DFT results

With PET-MAD-S 1.6 (machine-learned potential), we obtain for IrRhAl₆ (C2/m) a Hill-averaged shear modulus GH of 59.59 GPa, a Young's modulus E in the Hill approximation of 156.0 GPa, a maximum zone-centre phonon frequency ω_max of the modelled cell of 426.2 cm^-1, a mixing energy relative to IrAl₃ and RhAl₃ in the P63/mmc structure of 0.040 meV/atom, a Poisson's ratio νH in the Hill approximation of 0.309 and an aggregate compressional wave velocity VP of 5.891 km s⁻¹.
With SevenNet-l3i5 (machine-learned potential), we obtain for Cd₄FeOSe₄ (I-4) a Hill-averaged shear modulus GH of 12.93 GPa, a Young's modulus E in the Hill approximation of 35.83 GPa, a single-crystal elastic constant C11 of 65.51 GPa, a single-crystal elastic constant C12 of 42.00 GPa, a single-crystal elastic constant C13 of 47.40 GPa and a single-crystal elastic constant C33 of 65.30 GPa.
With PET-OMat-S+D3(BJ) (machine-learned potential), we obtain for GaAl₄As₂Sb₃ (I-4m2) a Hill-averaged shear modulus GH of 31.70 GPa, a Young's modulus E in the Hill approximation of 80.71 GPa, a single-crystal elastic constant C11 of 108.7 GPa, a single-crystal elastic constant C12 of 25.34 GPa, a single-crystal elastic constant C13 of 44.65 GPa and a single-crystal elastic constant C33 of 86.41 GPa.
With SevenNet-0 (machine-learned potential), we obtain for Y3MnAl3SiGe (P-6) a Hill-averaged shear modulus GH of 29.82 GPa, a Young's modulus E in the Hill approximation of 78.92 GPa, a maximum zone-centre phonon frequency ω_max of the modelled cell of 259.0 cm^-1, a mixing energy relative to Y₃MnAl₃Ge₂ and Y₃MnAl₃Si₂ in the P-62m structure of -1.704 meV/atom, a Poisson's ratio νH in the Hill approximation of 0.323 and an aggregate compressional wave velocity VP of 4.902 km s⁻¹.
Calculations on HfZrCN (P3m1) with PET-OMat-S (machine-learned potential) yield a Hill-averaged shear modulus GH of 138.5 GPa, a Young's modulus E in the Hill approximation of 345.9 GPa, a single-crystal elastic constant C11 of 430.9 GPa, a single-crystal elastic constant C12 of 134.5 GPa, a single-crystal elastic constant C13 of 120.3 GPa and a single-crystal elastic constant C33 of 450.6 GPa.
With PET-OMat-S (machine-learned potential), we obtain for BaLa4 (I4/mmm) a Hill-averaged shear modulus GH of 10.71 GPa, a Young's modulus E in the Hill approximation of 26.82 GPa, a single-crystal elastic constant C11 of 37.06 GPa, a single-crystal elastic constant C12 of 4.91 GPa, a single-crystal elastic constant C13 of 12.69 GPa and a single-crystal elastic constant C33 of 27.51 GPa.
Calculations on Au₂CuSn (R3m) with PET-MAD-S 1.6 (machine-learned potential) yield a Hill-averaged shear modulus GH of 10.20 GPa, a Young's modulus E in the Hill approximation of 29.46 GPa, a single-crystal elastic constant C11 of 115.4 GPa, a single-crystal elastic constant C12 of 85.18 GPa, a single-crystal elastic constant C13 of 77.44 GPa and a single-crystal elastic constant C33 of 92.20 GPa.
Calculations on NbNO (I4₁md) with SevenNet-l3i5 (machine-learned potential) yield a Hill-averaged shear modulus GH of 39.78 GPa, a Young's modulus E in the Hill approximation of 111.2 GPa, a single-crystal elastic constant C11 of 381.8 GPa, a single-crystal elastic constant C12 of 125.8 GPa, a single-crystal elastic constant C13 of 133.8 GPa and a single-crystal elastic constant C33 of 188.4 GPa.
Calculations on Ti₂Cr₂AlGa₁₁ (Fmm2) with MACE-MPA-0 (machine-learned potential) yield a Hill-averaged shear modulus GH of 54.89 GPa, a Young's modulus E in the Hill approximation of 138.6 GPa, a maximum zone-centre phonon frequency ω_max of the modelled cell of 265.6 cm^-1, a mixing energy relative to TiCrAl₆ and TiCrGa₆ in the P4/mmm structure of -3.974 meV/atom, a Poisson's ratio νH in the Hill approximation of 0.262 and an aggregate compressional wave velocity VP of 5.035 km s⁻¹.
With EAM (force field), we obtain for Co₂CuAg₄Al (P4mm) a Hill-averaged shear modulus GH of 43.83 GPa, a Young's modulus E in the Hill approximation of 118.2 GPa, a maximum zone-centre phonon frequency ω_max of the modelled cell of 274.7 cm^-1, a Poisson's ratio νH in the Hill approximation of 0.348, an aggregate compressional wave velocity VP of 4.619 km s⁻¹ and a S-wave velocity of the polycrystalline material of 2.228 km s⁻¹.
With DFT (PBEsol), we obtain for In₂Ga₂AsSb₃ (Amm2) a Hill-averaged shear modulus GH of 25.52 GPa, a Young's modulus E in the Hill approximation of 65.27 GPa, a Poisson's ratio νH in the Hill approximation of 0.279 and an estimated Vickers hardness (empirical correlation) of 3.853 GPa.
With MEAM (force field), we obtain for Pt₇Ni₄ (P-1) a Hill-averaged shear modulus GH of 68.85 GPa, a Young's modulus E in the Hill approximation of 189.1 GPa, a Poisson's ratio νH in the Hill approximation of 0.373, an aggregate compressional wave velocity VP of 4.384 km s⁻¹, a S-wave velocity of the polycrystalline material of 1.973 km s⁻¹ and a Debye characteristic temperature from elastic data of 277.1 K.
With DFT (PBEsol), we obtain for BaYLiSe₃ (P2₁/m) a Hill-averaged shear modulus GH of 25.90 GPa, a Young's modulus E in the Hill approximation of 64.88 GPa, a maximum zone-centre phonon frequency ω_max of the modelled cell of 403.2 cm^-1, a Poisson's ratio νH in the Hill approximation of 0.253, an aggregate compressional wave velocity VP of 4.011 km s⁻¹ and a S-wave velocity of the polycrystalline material of 2.308 km s⁻¹.
Calculations on La₆As₂SbBiP₂ (C2/m) with MACE-MPA-0 (machine-learned potential) yield a Hill-averaged shear modulus GH of 38.24 GPa, a Young's modulus E in the Hill approximation of 93.91 GPa, a maximum zone-centre phonon frequency ω_max of the modelled cell of 217.3 cm^-1, a mixing energy relative to La₆As₂SbBi₃ and La₆As₂SbP₃ in the C2/m structure of 39.02 meV/atom, a Poisson's ratio νH in the Hill approximation of 0.228 and an aggregate compressional wave velocity VP of 4.214 km s⁻¹.
Calculations on La₆As₂SbBi₂P (C2/m) with MACE-MPA-0 (machine-learned potential) yield a Hill-averaged shear modulus GH of 33.64 GPa, a Young's modulus E in the Hill approximation of 83.29 GPa, a maximum zone-centre phonon frequency ω_max of the modelled cell of 193.2 cm^-1, a mixing energy relative to La₆As₂SbBi₃ and La₆As₂SbP₃ in the C2/m structure of 13.38 meV/atom, a Poisson's ratio νH in the Hill approximation of 0.238 and an aggregate compressional wave velocity VP of 3.849 km s⁻¹.
With DFT (PBEsol), we obtain for In₃PSb₂ (Cm) a Hill-averaged shear modulus GH of 22.61 GPa, a Young's modulus E in the Hill approximation of 58.70 GPa, a Poisson's ratio νH in the Hill approximation of 0.298, an estimated Vickers hardness (empirical correlation) of 3.414 GPa, an aggregate compressional wave velocity VP of 3.791 km s⁻¹ and a S-wave velocity of the polycrystalline material of 2.033 km s⁻¹.